Crystal  Symmetry  System  Theory  m_e* [mₑ]
N3PSi2  #4  -  revTPSS  0.53
orthorhombic N2SiZn  -  +3% shear, axes [001] and [100]  HSE  0.35